DFT results

Calculations on tetragonal TiZnGa₂ (space group P4₂/mmc) with r2SCAN yield an E_form of -0.4 eV/atom. Calculations on orthorhombic Cu₂MnSiSe₄ (space group Pmn2₁) with r2SCAN+rVV10 yield an E_form of -0.5 eV/atom. With r2SCAN, we obtain for CsRbLuYO4 (space group Pmm2) an E_form of -2.9 eV/atom. With r2SCAN+U, we obtain for triclinic KMnHP₃O₁₀ (space group P-1) an E_form of -2.3 eV/atom. With HSE06, we obtain for Fe2O(PO4) (space group I41md) an E_form of -2.1 eV/atom. Calculations on trigonal Rb₃Mo₂Cl₉ (space group P-3m1) with r2SCAN+U yield an E_form of -1.7 eV/atom. With PBE, we obtain for monoclinic PbBeSiO₄ (space group Cc) an E_form of -2.3 eV/atom. Calculations on Co2SiP (space group Pmn21) with r2SCAN yield an E_form of -0.5 eV/atom. Calculations on monoclinic Li₂BiO₃ (space group C2) with r2SCAN yield an E_form of -1.6 eV/atom. Calculations on U2PtC2 (space group I4/mmm) with r2SCAN+rVV10 yield an E_form of -0.5 eV/atom. Calculations on SrOs2O7 (space group I4/mmm) with r2SCAN yield an E_form of -1.4 eV/atom. With r2SCAN, we obtain for tetragonal Pd₅Ag₃Sn₂ (space group I4/m) an E_form of -0.3 eV/atom. Calculations on Pd3Ga2 (space group Pnma) with PBE yield an E_form of -0.6 eV/atom. With HSE06, we obtain for monoclinic Mg₂H₃(BH₄) (space group C2) an E_form of -0.2 eV/atom. With r2SCAN, we obtain for CuCo(CO3)2 (space group P-1) an E_form of -1.3 eV/atom. Calculations on NaCr2H6 (space group Fm-3m) with r2SCAN yield an E_form of 0.0 eV/atom. With PBE, we obtain for AcN (space group Fm-3m) an E_form of -1.0 eV/atom. With rev-vdW-DF2, we obtain for tetragonal AcOBr (space group P4/nmm) an E_form of -3.1 eV/atom. Calculations on CrNiP (space group P-62m) with r2SCAN yield an E_form of -0.6 eV/atom. With r2SCAN+rVV10, we obtain for CuAu-ordered CuGaS2 (space group P-4m2) an E_form of -0.7 eV/atom. With r2SCAN+U+rVV10, we obtain for FeTaCl8 (space group Cmcm) an E_form of -1.3 eV/atom. Calculations on orthorhombic CsAg₂VTe₄ (space group Pma2) with PBE yield an E_form of -0.4 eV/atom. With r2SCAN, we obtain for KMn4AsS3 (space group Cmmm) an E_form of -1.0 eV/atom. With r2SCAN, we obtain for tetragonal MgMn₂N₂ (space group P4₂/nmc) an E_form of -0.6 eV/atom. Calculations on rhombohedral Mg₄Mn₃Ni₆Sb₇ (space group R3) with r2SCAN yield an E_form of -0.4 eV/atom. With r2SCAN, we obtain for monoclinic Zr₉Be₈Si₄Te₃ (space group Cm) an E_form of -0.8 eV/atom. With r2SCAN+rVV10, we obtain for tetragonal K₄TiMn₂Sb₄ (space group I-42m) an E_form of -0.5 eV/atom. Calculations on BaMn3O4 (space group Ama2) with r2SCAN+U yield an E_form of -2.1 eV/atom. Calculations on hexagonal ZrTe (space group P6₃/mmc) with r2SCAN yield an E_form of -1.0 eV/atom. Calculations on orthorhombic Ca₂Rh₅B₂ (space group Pbam) with PBE yield an E_form of -0.4 eV/atom. With r2SCAN, we obtain for tetragonal Rb₂NiF₅ (space group P4/mmm) an E_form of -2.6 eV/atom. Calculations on hexagonal BaCa₂F₆ (space group P6₃/mcm) with r2SCAN yield an E_form of -4.1 eV/atom.